DFT results

[PBE+D3] zinc-blende CdS [F-43m], (110) surface, 8.2 Å film: E_surf = 0.60 J m⁻²
[PBE] ordered MoAs0.5P0.5(100) surface [Pmn2_1, No. 31], 6.6 Å slab: E_surf = 1.72 J m⁻²
[r²SCAN] fluorite-type Al2Cu [Fm-3m], (111) surface, 13.2 Å film: E_surf = 1.41 J m⁻²
[PBE+D4] ordered CdS0.5Se0.5(11-20) surface [R3m, No. 160], 8.4 Å slab (remark: doubtful: it includes the strain energy of another functional's geometry): E_surf = 0.47 J m⁻²
[PET-OMAD-S+D3(BJ) (machine-learned potential)] Na3Cl2I(11-20) surface [P-3m1, No. 164], 8.5 Å slab: E_surf = 0.45 J m⁻²
[PBEsol] Ga2InSb3(11-20) surface [P3m1, No. 156], 6.6 Å slab: E_surf = 0.51 J m⁻²
[TPSS] BAl2As2Sb [Imm2], (100) surface, 3.9 Å film (remark: doubtful: it includes the strain energy of another functional's geometry): E_surf = 0.58 J m⁻²
[PBE] Mn2SbBi(11-20) surface [P-6m2, No. 187], 4.2 Å slab: E_surf = 0.61 J m⁻²
[PET-OMat-S (machine-learned potential)] Ni3In2Sb2(001) surface [C2/m, No. 12], 5.1 Å slab: E_surf = 0.80 J m⁻²
[rigid-ion Morse (force field)] ordered Mg0.75Zn0.25O(11-20) surface [P3m1, No. 156], 4.9 Å slab: E_surf = 1.25 J m⁻²
[PBE] IrCoSi2 [Pmc21], (010) surface, 6.2 Å film: E_surf = 2.68 J m⁻²
[r²SCAN] Cu2InScO4(11-20) surface [P-3m1, No. 164], 4.9 Å slab: E_surf = 1.19 J m⁻²